Simulation summary

According to HSE06, the F-Ge pair (Fᵢ–Ge_Ga) in wurtzite gallium(III) nitride (charge +1, spin 1/2, about C1 symmetry, nucleus: Ga with 4 N at 1.94 to 2.00 Å, 1.94 Å from the atom with the most spin) (remark: this charge is never the stable one; the isotropic part lacks core polarization) has an isotropic hf interaction constant a of ⁶⁹Ga of -76.5 MHz and a ⁶⁹Ga anisotropic hyperfine parameter b (A∥ = a + 2b) of -1.84 MHz.